Simulation summary

According to PBEsol on HSE06 geometries, the model's 24 Ga atoms bonded to four As in the In0.5Ga0.5As in a stack of In0.5Al0.5As/In0.5Ga0.5As(001) with the In0.5Al0.5As coherently strained to the substrate (remark: atoms' shifts narrowly missed their lab check; one small model of the interface; the alloy is an ordered stand-in) has a mean initial-state Ga 2p binding-energy shift (relative to the mean line inside the In0.5Ga0.5As) of 0.00 eV, a lowest initial-state Ga 2p binding-energy shift (relative to the mean line inside the In0.5Ga0.5As) of -0.01 eV and a highest initial-state Ga 2p binding-energy shift (relative to the mean line inside the In0.5Ga0.5As) of 0.01 eV.

At the PBEsol on HSE06 geometries level, the model's 45 Ga atoms bonded to four N in the Al0.25Ga0.75N in a stack of Al2O3 layer on the (0001) surface of Al0.25Ga0.75N (remark: atoms' shifts narrowly missed their lab check; one small model of the interface; the glass has partly ordered) shows a mean initial-state Ga 2p binding-energy shift (relative to the mean line inside the Al0.25Ga0.75N) of 0.00 eV, a lowest initial-state Ga 2p binding-energy shift (relative to the mean line inside the Al0.25Ga0.75N) of -0.19 eV and a highest initial-state Ga 2p binding-energy shift (relative to the mean line inside the Al0.25Ga0.75N) of 0.19 eV.

According to PBEsol on HSE06 geometries, the model's 6 Ga atoms bonded to five O in the β-Ga2O3 in a stack of amorphous SiO2 on the (-201) surface of β-Ga2O3 (remark: atoms' shifts narrowly missed their lab check; one small model of the interface) has a mean initial-state Ga 2p binding-energy shift (relative to the mean line inside the β-Ga2O3) of -0.33 eV, a lowest initial-state Ga 2p binding-energy shift (relative to the mean line inside the β-Ga2O3) of -0.59 eV and a highest initial-state Ga 2p binding-energy shift (relative to the mean line inside the β-Ga2O3) of 0.05 eV.

According to PBEsol on HSE06 geometries, the model's 60 Ga atoms bonded to four N in the Al0.25Ga0.75N in a stack of Al0.25Ga0.75N/GaN(0001) with the Al0.25Ga0.75N coherently strained to the substrate (remark: atoms' shifts narrowly missed their lab check; one small model of the interface; the alloy is an ordered stand-in; includes this model's interface dipole) has a mean initial-state Ga 2p binding-energy shift (relative to the mean line inside the GaN) of 0.05 eV, a lowest initial-state Ga 2p binding-energy shift (relative to the mean line inside the GaN) of 0.00 eV and a highest initial-state Ga 2p binding-energy shift (relative to the mean line inside the GaN) of 0.09 eV.